Computed values

We ran PET-OMAD-S+D3(BJ) (machine-learned potential) on Ga2PN (Pmc21) and found that its incompressibility is 123 GPa.
When Mg4Sc6HfZr (I4/mmm) (biaxial ε∥ = +1%, (001) plane) is calculated with DFT (r2SCAN), the unit cell dimension a is 4.658 angstrom, the lattice constant c is 26.19 angstrom, the mass density is 3.721 g/cc, the average nearest-neighbor distance ⟨dNN⟩ is 3.171 angstrom, the shortest Mg–X distance (X in the first shell) is 3.180 angstrom and the longest Mg–neighbour distance in the first coordination sphere is 3.294 angstrom.
We ran HSEsol on purple plague (AuAl2) (biaxial ε∥ = +1%, (111) plane) and found that its density of states within about 0.2 eV of the Fermi energy is 0.261 states/eV per atom and its average Fermi velocity is 12.57 10⁵ m/s.
When C5H5Cl3Ti (P21/m) (under 0.5 GPa pressure) is calculated with DFT (LDA) (remark: doubtful), the hole effective mass mh* harmonically averaged over directions is 3.839 m_0.
When CoAu3In3Sn (Pmm2) (AFM, alternating (100) planes) is calculated with optPBE-vdW (remark: doubtful: it includes the strain energy of another functional's geometry), the ΔE vs. the FM-initialized calculation is 3.55 meV per Co atom.
We ran r2SCAN+rVV10 on La2Fe2SiGe3 (Cm) (remark: doubtful: it includes the strain energy of another functional's geometry) and found that its E − E(Pm ordering) is 32.22 meV atom⁻¹.
We ran DFT (PBEsol) on Co5AlCu (I4mm) (biaxial ε∥ = +1.6%, (001) plane) and found that its density of states within about 0.2 eV of the Fermi energy is 1.093 states/eV per atom, its spin polarization around the Fermi energy is -61.97 %, its largest atomic spin magnetic moment is 1.736 μ_B, its total energy per atom referenced to zero strain is 1.625 meV atom⁻¹ and its mean biaxial stress (tension positive) is 1.347 GPa.
When MgCd6S7 (R3m) (biaxial ε∥ = +0.75%, (0001) plane) is calculated with DFT (PBEsol), the hole effective mass mh* harmonically averaged over directions is 0.396 m_0, the total energy per atom referenced to zero strain is 0.660 meV atom⁻¹ and the mean biaxial stress (tension positive) is 0.719 GPa.